Simulation summary

amorphous Si2N2O surface carrying 1.7 × 10¹⁴ NH2, 3.4 × 10¹⁴ OH and 3.4 × 10¹⁴ NH per cm², band of the Si-O stretch of OH bonded to Si (the lower in wavenumber of 2 such; 2 modes per cell), 1.2 nm² supercell by PBEsol (remark: one small patch, and a learned potential made the glass) => mean length of the stretching bonds 1.641 Å
gaseous NiF, name: nickel monofluoride by r²SCAN-D4//ωB97X-D3(BJ) (remark: not checked against measurements; an electronic state is unsure; not a one-electron transition, so may not be a spectrum's first strong band) => vertical electron affinity 1.62 eV
the reaction CH2CH2I* → CH2ICH* + H* on W(110) by optB88-vdW//rev-vdW-DF2 (remark: not checked against measurements) => reaction energy (each species adsorbed separately) -0.24 eV
Cl-covered Si(001)-2×1, neutral C atom on Si's site, 2.36 nm² cell by ωB97M-V//r²SCAN+rVV10 (remark: r2SCAN+rVV10 missed its lab check) => segregation energy from the ninth atomic layer to the sixth atomic layer (negative if favourable) -0.03 eV
InGaZnO4 quenched into the amorphous state at 270 K ps⁻¹, Ga atom (bonded to 4 O at 1.81 to 1.86 Å), quenched structure 8, no defects by HSE06 on r²SCAN geometries (remark: such values missed their lab check; a learned potential made the glass) => quadrupole coupling C_Q of ⁷¹Ga -13.8 MHz
H_i near the o-Hf0.5Zr0.5O2(100)/a-Al2O3 interface, amorphous Al2O3 layer, 2.5 Å away from interface 2, bonded to 1 oxygen when the charge is +1 and to 2 aluminum when it is -1 by TASK (remark: one site in one model; one charge is only metastable; the same calculation in HSE06 missed its lab check) => transition level above valence band of orthorhombic Hf0.5Zr0.5O2 (+1/0) 5.67 eV
dissociation of adsorbed SiBrCH3 into SiCH3* and Br* on Si-terminated Mo3Si(110) by optB88-vdW//rev-vdW-DF2 (remark: the same calculation in rev-vdW-DF2 missed its lab check) => activation barrier from the adsorbed reactant 0.19 eV
the gas-phase reaction HfCpCl3 + C6H5OH → Hf(OC6H5)CpCl2 + HCl, second reactant: a molecular model of a phenolic hydroxyl; surface modeled: an oxidised carbon mask, or a resist by transition-state theory with Eckart tunneling on PW6B95-D3(BJ)//ωB97X-D3(BJ) (remark: not checked against measurements) => log10 of the rate constant in cm³ molecule⁻¹ s⁻¹ (100 °C, high-pressure limit) -19.7, log10 of the rate constant in cm³ molecule⁻¹ s⁻¹ (200 °C, high-pressure limit) -19.0, log10 of the rate constant in cm³ molecule⁻¹ s⁻¹ (300 °C, high-pressure limit) -18.6, log10 of the rate constant in cm³ molecule⁻¹ s⁻¹ (400 °C, high-pressure limit) -18.3
gaseous NbCl5(AsH3), name: (arsine)pentachloroniobium by ωB97X-D3(BJ) => Hirshfeld charge on the Nb atom 0.66 e, least positive Hirshfeld charge on one Cl atom -0.19 e, most positive Hirshfeld charge on one Cl atom -0.13 e, Hirshfeld charge on the arsine ligand 0.23 e
the gas-phase dissociative electron attachment e⁻ + ZrCl4(NHMe2) → ZrCl3(NHMe2) + Cl⁻ by B2GP-PLYP-D3(BJ)//ωB97X-D3(BJ) (remark: not checked against measurements) => thermochemical threshold energy at 0 K 1.28 eV
dissociation of adsorbed Al(CH3)Br into Al(CH3)* and Br* on Al-terminated Al3Ti(110) by harmonic transition-state theory on RPBE//rev-vdW-DF2 => log10 of the forward rate constant in s⁻¹ (200 °C) 11.1, log10 of the forward rate constant in s⁻¹ (300 °C) 11.3, log10 of the forward rate constant in s⁻¹ (400 °C) 11.5, log10 of the backward rate constant in s⁻¹ (300 °C, per site at unit coverages) 11.8
5-layer stack of WSe2 in AbA CaC AbA BcB CbC stacking, bottom-up stacking notation, uppercase anions by HSE06 on r²SCAN+rVV10 geometries (remark: not checked against measurements) => calculated band gap 1.63 eV